{"compound": "non-crystalline SiO2 with 4.1 surface OH groups per square nanometer", "system": "tricarbonyl(trimethylenemethane)ruthenium adsorbed on a full inhibitor layer of trimethoxy(propyl)silane (bound by Si(nPr)(OMe)3 + H* → SiC5H13O2* + CH4O; 2.8 per nm²), supercell area of 1.45 nm²", "method": "transition-state theory on optB88-vdW//r2SCAN+rVV10", "remark": "not checked against measurements; one patch of a glass that a learned potential made; the slab has a lower form; with estimated vibrations", "log10 of the rate constant of molecular desorption in s⁻¹ (150 °C)": 11.5, "log10 of the rate constant of molecular desorption in s⁻¹ (250 °C)": 12.7}